Q: What does r²SCAN give for CuMo2O7 (P21) (remark: the magnetic order is undecided)?
A: The largest local moment is 0.66 μ_B, the μ_0M_s is 0.10 T and the E(lowest non-FM order) − E(FM) is 0.0 meV per magnetic atom.

Task: estimate the r²SCAN result for AcSCl (Pca21).
Answer: volume per atom 31 Å³ per atom